DFT results

Formula  Symmetry  Case  Functional  Remark  Result
reaction Sc(Me-amd)3(g) + 3 [Al(CH3)2Cl]2(g) → Al3Sc(s) + 3 Al(CH3)Cl2(g) + 3 CH3CHNCH3(g) + 9/2 C2H4(g) + 3 HCN(g) + 6 H2(g)  -  Me-amd: N,N'-dimethylacetamidinate  rev-vdW-DF2  this method missed its lab check, putting depositions too far uphill  ΔE_elec of reaction 17.10 eV; ΔrG at 200 °C, pi = 1 bar for every gas 5.46 eV; ΔrG at 300 °C, pi = 1 bar for every gas 3.39 eV; ΔrG at 400 °C, pi = 1 bar for every gas 1.33 eV
wurtzite GaN doped with 25% Sb on the cation sites  -  zero stress, single Ga36Sb12N48 SQS, homogeneous polarization switching via the nonpolar h-BN-like phase  r2SCAN+rVV10  not checked against measurements; an electronic state is unsure  ferroelectric switching barrier 429.1 meV per formula unit; relative energy of the reversed state (initial state = 0, dopants not redistributed) 42.9 meV per formula unit; ferroelectric polarization Ps along c, half of the total reversal 2P_s 124.0 μC cm⁻²
a shorted capacitor of wurtzite Al0.67Sc0.33N (0001) between Ti-ended TiN(111) electrodes  -  8 cation planes thick, ordered alloy with zigzag chains of the rarer cation, rock-salt TiN strained to fit the film, single domain, with 1/3 N added for each outermost cation at its top interface, polarized away from the top interface  r2SCAN+rVV10  not checked against measurements; the electrode is strained by up to 5.6%; an interface reacted; carriers spilled into the film in r2SCAN+rVV10, so barriers and fields reflect a pinned band edge, not the interface  normal component of the zero-field polarization for the geometry of the film's central layers, measured from the centrosymmetric layered hexagonal structure 116.9 μC cm⁻²; dielectric displacement at the film centre 123.2 μC cm⁻²
isolated Zn atom on H–Si(111) with one H bonded to every outermost Si atom  -  -  r2SCAN+rVV10  -  shortest distance to an H atom at the transition state of the lowest-barrier hop 2.88 Å; transition-state height above the clean surface's topmost atom, for the lowest-barrier hop 2.24 Å; Bader charge in the transition state (TS) of the easiest hop 0.02 e; adatom spin moment magnitude (Hirshfeld) at the lowest-barrier hopping saddle point 0.00 Bohr magnetons
hydrogenated amorphous silicon carbonitride (a-SiCN:H, 21 at.% H, Si46N32C26H28 cell)  -  reaction Si-N + HF → Si-F + H-N of one molecule with one Si-N bond, one bond of length 1.79 Å, chosen for low product energy, between the attacked Si (bound to 1 H and 3 N) and the departing N (bound to 3 Si, at 89° and 120° to the bond)  r2SCAN+rVV10  this method missed its lab check on reaction energies; the glass is a bond-switching model; this glass's gap and easiest reactions may be those of defects  Gibbs energy of reaction ΔrG (25 °C, all partial pressures 1 bar) -1.66 eV; Gibbs energy of reaction ΔrG (400 °C, all partial pressures 1 bar) -1.07 eV; Gibbs energy of reaction ΔrG (900 °C, all partial pressures 1 bar) -0.32 eV
rhombohedral Pb2ZrTiO6  #160  Ta substituting for Ti (Ta_Ti), chemical potentials referenced to the elemental phases  r2SCAN with HSE06 band edges  not checked against measurements  ΔHf (EF = E_VBM + Eg/2) -0.36 eV; q minimizing the formation energy E_f(q) at EF = Eg/2 above the VBM 1 e
isolated H⁰–Ir⁰ atom pair  -  lowest state identified, negative values mean the iridium end is negative  scalar-relativistic r2SCAN  -  dipole moment function μ(R) at R = 0.7 Å 0.53 D; dipole moment function μ(R) at R = 0.8 Å 0.63 D; dipole moment function μ(R) at R = 0.9 Å 0.66 D; dipole moment function μ(R) at R = 1 Å 0.80 D; dipole moment function μ(R) at R = 1.1 Å 0.92 D; dipole moment function μ(R) at R = 1.2 Å 1.02 D
[Ge(HO2)(OH)4]- in aqueous media  -  trigonal bipyramidal, singlet, ligand bound by 1 O, protonated at O; ligand, in any protonation state: peroxide  ωB97M-V/SMD//B3LYP-D4 with no outer waters  -  Ge–ligand Wiberg bond order (O donor) 0.50; minimum Ge–OH Wiberg bond order 0.62; Ge–OH Wiberg bond order (highest value) 0.70
polar Pca2₁ HfO2 containing Be on 3.12% of cation sites together with compensating O-site vacancies on 1.56% of O sites  -  (111)-oriented film at 0% biaxial strain, single Hf31BeO63 special quasirandom structure  r2SCAN+rVV10  -  Z*(Be), mean 1.98 e; Z*(Hf), mean 5.19 e; Z*(O), mean -2.58 e
a-HfO2 with a surface OH coverage of 6.7 per nm²  -  reaction O-H* + Hf(MeCp)2Me2 → O-Hf(MeCp)2Me* + CH4 (Hf(MeCp)2Me2 = dimethylbis(methylcyclopentadienyl)hafnium) at a full inhibitor layer of acetic acid (bound by AcOH + OH* → C2H3O2* + H2O; 6.7 per nm²), less one molecule per cell,, at a gas pressure of 10 Pa, in a 1.19 nm² simulation cell  transition-state theory on r2SCAN+rVV10  not checked against measurements; a surface atom is drawn up, over an unknown barrier; an unconfirmed saddle; one patch of a glass that a learned potential made; with estimated vibrations  log10 of the net rate per site in s⁻¹ at 150 °C, ignoring competing reactions -9.8; log10 of the net rate per site in s⁻¹ at 250 °C, ignoring competing reactions -8.4; log10 of the net rate per site in s⁻¹ at 350 °C, ignoring competing reactions -7.4
diamond (C)  -  Pd substitutional (Pd_C), charge state +2, free-carrier scattering neglected, defect concentration 1 × 10²⁰ cm⁻³  HSE06 (partly with r2SCAN force constants) + T-matrix and Boltzmann transport  the same calculation in r2SCAN missed its lab check on dopants that give free carriers; from a small supercell, whose images affect the defect strongly  lattice thermal conductivity at 300 K with a boundary scattering length of 20 nm 64.6 W m-1 K-1; lattice thermal conductivity at 300 K with a boundary scattering length of 100 nm 181 W m-1 K-1; lattice thermal conductivity at 300 K with a boundary scattering length of 1000 nm 363 W m-1 K-1
monoclinic Al7BN8  #8  Cl substituting for N (Cl_N), ordered alloy, substitution at a 2a site surrounded by 1 boron and 3 aluminum atoms on average 1.83 Å away, grown to best favour this substitution, with chlorine and nitrogen chemical potentials of -2.2 and -2.75 eV referenced to the pure elements  r2SCAN with HSE06 band edges  a lower state may be missing; the host itself is unstable; the chemical potentials are unsure; not checked against measurements  formation energy at the VBM for charge state +2 -2.96 eV; ΔHf (EF = E_VBM + Eg/2) 2.12 eV
amorphous In-Ga-Zn oxide (In:Ga:Zn = 2:1:2)  -  In atom (bonded to 6 O; 2.78 Å from the defect) at interstitial H (charge +1; as a hydroxyl; nearest metals In at 2.5 Å, In at 2.7 Å, In at 2.8 Å, Zn at 2.8 Å and In at 2.9 Å)  DFT (r2SCAN)  such values missed their lab check, which had only other elements; a learned potential made the glass; includes a lasting rearrangement of the glass  ¹¹⁵In quadrupole coupling C_Q (eQV_zz/h) 319 MHz; quadrupolar asymmetry 0.61
SiO2 on the polar faces of 4H-SiC (model 2)  -  model's 6 Si atoms bonded to three O and one C in the amorphous SiO2 in a stack  PBEsol on HSE06 geometries  atoms' shifts narrowly missed their lab check; one small model of the interface; the frozen core made Si's shifts 12% too large in test molecules; includes this model's interface dipole  mean initial-state Si 2p binding-energy shift (relative to the mean line inside the 4H-SiC) 0.75 eV; lowest initial-state Si 2p binding-energy shift (relative to the mean line inside the 4H-SiC) 0.60 eV; highest initial-state Si 2p binding-energy shift (relative to the mean line inside the 4H-SiC) 0.88 eV
amorphous mixed oxide of indium, gallium and zinc in the atomic proportions 1:3:6  -  Zn atom (bonded to 4 O; 3.50 Å from the defect) at an O vacancy (charge 0; the missing O was bonded to 1 In, 1 Ga and 1 Zn; nearest metals Ga at 1.7 Å, In at 1.8 Å, Zn at 2.5 Å, Zn at 3.3 Å and Zn at 3.5 Å)  DFT (r2SCAN)  such values missed their lab check; a learned potential made the glass  C_Q(⁶⁷Zn) 22.8 MHz; quadrupolar asymmetry 0.40
amorphous Ga-Zn oxide (Ga:Zn = 2:1)  -  Ga atom (bonded to 4 O; 3.06 Å from the defect) (the higher in coupling of 2 such) at interstitial H (charge +1; as a hydroxyl; nearest metals Zn at 2.3 Å, Ga at 2.4 Å, Zn at 2.6 Å, Zn at 2.8 Å and Ga at 3.1 Å)  DFT (r2SCAN)  such values missed their lab check; a learned potential made the glass  ⁷¹Ga NMR quadrupolar coupling parameter C_Q 13.8 MHz; quadrupolar asymmetry 0.44
IrCl3(a) + BH2(a) → IrCl2(a) + BH2Cl(a) on an Ir(111) surface  -  -  harmonic transition-state theory on RPBE//rev-vdW-DF2  a bond is so stretched that an adsorbate may be little more than its pieces; only an estimate, as no saddle converged; further bonds break past the saddle  log₁₀(k_−1/s⁻¹), reverse step, per site with θ = 1 for each reacting adsorbate, T = 300 °C 3.7
β-Si3N4(0001) surface with 6.0 NH2/nm² and 6.0 NH/nm²  -  reaction N-Hf(NEtMe)3* + NH3 + NH3 → N-Hf(NH2)(NEtMe)2* + HNEtMe + NH3 (co-reactant's ligand exchange; following N-H* + Hf(NEtMe)4 → N-Hf(NEtMe)3* + HNEtMe; the grafted Hf is bonded to one NH and one NH2 of the surface), 1.50 nm² surface cell  transition-state theory on rev-vdW-DF2//r2SCAN+rVV10  r2SCAN+rVV10 missed its lab check on barriers; the products lie above the transition state  log10[k(100 °C)/s⁻¹], starting from the adsorbed state 1.9; log10[k(200 °C)/s⁻¹], starting from the adsorbed state 4.0; log10[k(300 °C)/s⁻¹], starting from the adsorbed state 5.3; log10[k(400 °C)/s⁻¹], starting from the adsorbed state 6.3
the reaction Hf(NH)I2* → Hf(NH)I* + I* on Hf/N-terminated HfN(100)  -  -  optB88-vdW//rev-vdW-DF2  the same calculation in rev-vdW-DF2 missed its lab check; the program warned about an electronic state  activation barrier relative to the adsorbed reactant 0.23 eV
Cu (111), bare  -  reaction Hf(NEtMe)4 → Hf(NEtMe)3* + NEtMe* (Hf(NEtMe)4 = tetrakis(ethylmethylamido)hafnium) at a full inhibitor layer of butylphosphonic acid (bound by BuPO3H2 → PC4H10O3* + ½ H2; 5.4 per nm²), 1.48 nm² supercell  r2SCAN+rVV10  not checked against measurements; a surface atom is drawn up, over an unknown barrier; from a constrained structure, not a true saddle; its electronic state is in doubt  apparent activation energy relative to the separated reactants 3.41 eV; energy barrier with respect to the adsorbed state 4.00 eV; TS energy on the inhibited surface relative to that on the uninhibited surface, each at its best site 4.93 eV
AlN  -  N vacancy next to H at an interstitial site (V_N–H_i), charge -1, spin 1/2, about C1 symmetry, nucleus: H with 2 Al at 1.64 to 1.65 Å, part of the defect, 3.28 Å from the atom with the most spin  hybrid DFT (HSE06)  -  eigenvalue of A(¹H) closest to zero 0.08 MHz; intermediate-magnitude principal value of the ¹H hyperfine tensor -0.82 MHz; largest-magnitude principal value of the ¹H hyperfine tensor -9.19 MHz
Au(H2O)2+ + NO3- = Au(NO3)(H2O) + H2O (aqueous)  -  ligand, in any protonation state: nitrate  ωB97M-V/C-PCM//B3LYP-D4 with no outer waters  the same calculation in ωB97M-V/SMD missed its lab check  log stability constant (log₁₀ K) at 25 °C 6.0
the aqueous conversion of [Ru(NH2OH)2(H2O)4]³⁺ (octahedral, doublet, ligand bound by 1 O on N and 1 amine N, protonated at O on N and amine N) to [Ru(NH2OH)2(H2O)4]³⁺ (octahedral, doublet, ligand bound by 2 amine N, protonated at O on N ×2)  -  ligand, in any protonation state: hydroxylamine  r2SCAN-D4/SMD//B3LYP-D4 with no outer waters  not checked against measurements  ΔG°(25 °C) 11.2 kJ mol⁻¹
monoclinic (P21/c) ZrO2 with Sc on 3.12% of the cation sites and Ta on 3.12% of the cation sites  -  stress-free, one quasi-random Zr30ScTaO64 cell  hybrid DFT (HSE06)  not checked against measurements  direction-averaged optical permittivity 4.52